According to ωB97M-V without VV10//ωB97X-D3(BJ), gaseous InCl3(NHMe2) (name: trichloro(dimethylamine)indium) has a μ of 6.32 D.
At the PBE0-D3(BJ) level, gaseous ZnCl2(C2H4) shows an electric dipole moment of 3.64 D, an E(HOMO) of -8.52 eV, a computed E_gap (HOMO-LUMO) of 6.56 eV, a zero-point vibrational correction of 145.0 kJ/mol, an entropy at 298 K and standard pressure of 381 J/(mol K) and a harmonic ν̃ of the most intense IR band of 1034 cm-1.
At the ωB97M-V without VV10//ωB97X-D3(BJ) level, gaseous iPrOH (name: isopropanol) shows a μ of 1.64 D and a static isotropic electronic polarizability α_iso of 6.78 Å³.
According to PBE0-D3(BJ), gaseous ZrF4(AsH3) has an electric dipole moment of 3.54 D, an E(HOMO) of -8.98 eV, a computed E_gap (HOMO-LUMO) of 7.98 eV, a zero-point vibrational correction of 83.8 kJ/mol, an entropy at 298 K and standard pressure of 423 J/(mol K) and a harmonic ν̃ of the most intense IR band of 660 cm-1.
At the ωB97X-D3(BJ) level, gaseous Sc(SiH3)Cp2 shows a dipole moment μ of 4.23 D.
At the ωB97M-V without VV10//ωB97X-D3(BJ) level, gaseous HfI (name: hafnium monoiodide) shows a μ of 1.82 D.
At the PBE0-D3(BJ) level, gaseous AlCl2(OtBu) shows an electric dipole moment of 2.27 D, an E(HOMO) of -8.49 eV, a computed E_gap (HOMO-LUMO) of 7.47 eV, a zero-point vibrational correction of 340.1 kJ/mol, an entropy at 298 K and standard pressure of 430 J/(mol K) and a harmonic ν̃ of the most intense IR band of 1105 cm-1.
At the scalar-relativistic r2SCAN level, an isolated pair of neutral Cl and Tl atoms (lowest electronic state found, positive if the Tl end is positive) shows an electric dipole moment μ(r = 0.7 Å) of 0.30 D, an electric dipole moment μ(r = 0.8 Å) of 1.70 D, an electric dipole moment μ(r = 0.9 Å) of 1.18 D, an electric dipole moment μ(r = 1 Å) of 0.34 D, an electric dipole moment μ(r = 1.1 Å) of -0.44 D and an electric dipole moment μ(r = 1.2 Å) of -1.06 D.